Simulation summary

r2SCAN on HSE06 geometries run on ZnGaInO4 in P2/m, monoclinic, iridium incorporated on the gallium sublattice (Ir_Ga), Ga and Zn ordered in rows, charge +1, spin 1/2, about Cs symmetry, nucleus: O with 1 Ga at 1.89 Å, 1 Ir at 1.94 Å and 1 Zn at 2.06 Å, 1.94 Å from the atom with the most spin, mean of 2 alike finished: ¹⁷O NQCC = 7.80 MHz, local spin population from Voronoi analysis = 0.087 electrons
transition-state theory on HSE06-D3(BJ)//r2SCAN+rVV10 run on amorphous SiO2 film surface with an areal OH density of 4.1/nm², reaction O-[C4H12NSi]* + Hf(NEtMe)4 → O-Hf(NEtMe)3* + [C4H12NSi]NEtMe (Hf(NEtMe)4 = tetrakis(ethylmethylamido)hafnium) at a full inhibitor layer of bis(dimethylamino)dimethylsilane (bound by SiMe2(NMe2)2 + H* → SiC4H12N* + C2H7N; 2.1 per nm²), less one molecule per cell,, cell footprint 1.45 nm², gas pressure set to 10 Pa (remark: not checked against measurements; one patch of a glass that a learned potential made; the reference layer relaxed to a lower form; the slab has a lower form; with estimated vibrations) finished: log10 of the net rate per site in s⁻¹ at 150 °C, for this reaction in the absence of competing ones = -18.6, log10 of the net rate per site in s⁻¹ at 250 °C, for this reaction in the absence of competing ones = -15.7, log10 of the net rate per site in s⁻¹ at 350 °C, for this reaction in the absence of competing ones = -13.7